Computed values

Task: estimate the SOGGA result for MgBeSe2 (P-4m2) (remark: doubtful: the cell and its end members may not have kept one structure).
Answer: energy of mixing from MgSe and BeSe in the F-43m structure 70.66 meV/atom